DFT results

The (10-10) surface of MgSc2SnO6 (P-3m1) (8.7 Å film) was studied in DFT-PBEsol, where its surface energy σ equals 0.84 J/m2. Within DFT-PBEsol, the BaMn<sub>2</sub>Bi<sub>2</sub> (100) surface (I4/mmm) (6.8 Å film) (remark: not the ground state) is found to have a magnetic moment per atom of 1.17 μ_B/atom. Within DFT (r2SCAN), the InBiTe<sub>2</sub> (11-20) surface (R-3m) (6.7 Å film) is found to have a calculated band-gap energy of 0.00 eV. A neutral Zn vacancy in CoNiZnGe (F-43m) (32-atom cell) was studied in BEEF-vdW, where its average DOS within approximately ±0.4 eV of the Fermi level equals 0.593 states/eV per atom, its spin polarisation of the electronic states near the Fermi level equals -14.36 % and its largest single-site spin moment (m<sub>max</sub>) equals 0.760 Bohr magnetons. the Zr<sub>2</sub>NiGe<sub>2</sub> (001) surface (C2/m) (8.5 Å film) was studied in DFT-PBEsol, where its calculated band-gap energy equals 0.00 eV. Bi<sub>Y</sub> in fergusonite YNbO<sub>4</sub> (C2/c) (1 in 4) was studied in hybrid DFT (HSE06) (remark: doubtful: it includes the strain energy of another functional's geometry), where its substitution energy E<sub>sub</sub> equals 7.24 eV. Cs<sub>2</sub>MnI<sub>6</sub> (Fm-3m) was studied in DFT (r2SCAN), where its density equals 4.691 g/cc, its mean distance to the closest neighbouring atom equals 3.029 Å, its cell length a equals 11.53 Å and its mean interatomic distance between cesium and its 12 nearest neighbouring atoms equals 4.079 Å. The (010) surface of Pb5S2SeTe2 (Imm2) (9.3 Å film) was studied in hybrid DFT (HSE06), where its surface energy σ equals 0.17 J/m2. Within optB88-vdW, Ca<sub>Mg</sub> (site 1 of 4) in Mg<sub>9</sub>In<sub>2</sub>Al (P4/mmm) (1 in 36) is found to have an average DOS within approximately ±0.4 eV of the Fermi level of 0.413 states/eV per atom. Within hybrid DFT (HSE06), LaIrNi2 (R3m) is found to have an average DOS within approximately ±0.4 eV of the Fermi level of 0.432 states/eV per atom. Within r2SCAN+rVV10, Pd<sub>Se</sub> (site 1 of 2) in gamma-InSe (25% Pd) is found to have a cell length a of 3.953 Å, a lattice constant c of 23.77 Å, a mean distance between the dopant and its 3 nearest neighbours of 2.703 Å and a volumetric strain based on volume per atom of -8.898 %. Within DFT-PBEsol, Mg<sub>3</sub>BN<sub>3</sub> (P6<sub>3</sub>/m) is found to have a C<sub>13</sub> of 91.42 GPa, a C<sub>33</sub> of 194.3 GPa, a C<sub>44</sub> of 92.40 GPa, a Poisson's ratio (Hill) of 0.230, a longitudinal wave speed c<sub>L</sub> in a polycrystal of 9.407 km/s and a v<sub>t</sub> (polycrystal) of 5.573 km/s. Ag<sub>2</sub>CuAl<sub>4</sub> (Cm) was studied in DFT-PBEsol (remark: doubtful: the k-mesh, or the interpolation on it, may be too coarse), where its cell length a equals 5.015 Å and its unit cell dimension b equals 2.904 Å. Fe<sub>3</sub>Ni<sub>3</sub>Pd<sub>2</sub> (Cmmm) was studied in DFT-PBEsol, where its average DOS within approximately ±0.4 eV of the Fermi level equals 0.850 states/eV per atom, its spin polarisation of the electronic states near the Fermi level equals -56.84 %, its largest single-site spin moment (m<sub>max</sub>) equals 2.861 Bohr magnetons, its E<sub>MCA</sub> (positive: easy axis, negative: easy plane) equals 0.003 meV atom⁻¹, its E<sub>MCA</sub>/V (easy axis positive) equals 0.043 MJ/m³ and its orbital moment m<sub>orb</sub> of the most strongly magnetic element equals 0.052 Bohr magnetons. Within DFT (r2SCAN), Au<sub>2</sub>Zn<sub>2</sub>In (P4/mbm) is found to have a volume of 17.9 Å3/atom. Cu<sub>Au</sub> in La<sub>2</sub>Au (Pnma) (1 in 8) was studied in MACE-MPA-0 (machine-learned potential), where its substitution energy E<sub>sub</sub> equals 1.36 eV. Within hybrid DFT (HSE06), V<sub>Al</sub><sup>0</sup> (next to 8 Ag and 4 Al) in Ag<sub>6</sub>Al<sub>5</sub> (Cm) (33-atom cell) is found to have an average DOS within approximately ±0.4 eV of the Fermi level of 0.267 states/eV per atom. Within hybrid DFT (HSE06), the Zr<sub>2</sub>ZnN (001) surface (Cmcm) (4.4 Å film) is found to have a work function φ of 3.21 eV. Within DFT (LDA), a (001)-oriented film of TiNiAl<sub>2</sub> (about 12 Å thick (on the ordered crystal's own axes), with Cu for the outermost Al) is found to have an average DOS within approximately ±0.2 eV of the Fermi level of 0.655 states/eV per atom. Within DFT (r2SCAN), BaTeSe (Imm2) is found to have a cell length a of 4.468 Å, a unit cell dimension b of 5.517 Å, a lattice constant c of 17.56 Å, a density of 5.277 g/cc, a mean distance to the closest neighbouring atom of 3.000 Å and a shortest interatomic contact of 2.758 Å. Within DFT (r2SCAN), Sr substituting for Hf (15-fold site) in Hf5Si3 (P-31m) (1 in 30) is found to have a substitution energy E<sub>sub</sub> of 2.57 eV. A 2D sheet of MnSn<sub>2</sub>O<sub>2</sub>Cl<sub>2</sub> was studied in DFT (r2SCAN), where its calculated widest gap in the density of states around E<sub>F</sub> equals 2.063 eV and its calculated E<sub>gap</sub> (HOMO-LUMO) equals 2.063 eV. Pd<sub>3</sub>AuSn<sub>2</sub>Sb<sub>6</sub> (R-3) was studied in DFT (r2SCAN), where its cell length a equals 9.303 Å and its lattice constant c equals 11.40 Å. Ti<sub>Nb</sub> (site 2 of 5) in Nb<sub>5</sub>CrCN<sub>5</sub> (Pm) (1 in 10) was studied in r2SCAN+rVV10 (remark: not the ground state), where its average DOS within approximately ±0.4 eV of the Fermi level equals 0.373 states/eV per atom, its spin polarisation of the electronic states near the Fermi level equals 6.42 %, its cell spin magnetic moment equals 5.747 Bohr magnetons and its largest single-site spin moment (m<sub>max</sub>) equals 2.722 Bohr magnetons.